First-principles data

According to PBEsol on r²SCAN geometries, silver in place of an niobium atom in amorphous Ni60Nb40 (unweighted average over sites) (remark: the same calculation in r2SCAN missed its lab check; a learned potential made the glass; only 2 sites gave a value; sites were chosen for an easy hop of the host's atom) has a Q − Q_self for the vacancy hop, with Nb as the self-diffusing atom (barrier difference less binding) of 0.01 eV.